{"compound": "monoclinic Rb₂MgPd₂O₆", "space_group": "#12", "method": "r2SCAN", "electron mass (at 17° from [10−1]) [m_e]": 1.2, "electron mass (along b) [m_e]": 1.7, "electron mass (at 4° from [101]) [m_e]": 6.0}
{"compound": "triclinic C₁₀H₂₂I₂N₁₀NiS₂", "space_group": "#2", "method": "r2SCAN+rVV10 shifted to the HSE06 gap", "onset of direct absorption at 1 per μm [eV]": 5.07, "theoretical onset above band gap [eV]": 0.12, "onset of direct absorption at 10 per μm [eV]": 5.75, "direct absorption at 589 nm [per μm]": 0.00, "efficiency of an ideal solar cell 0.5 μm thick by direct absorption [%]": 0.0}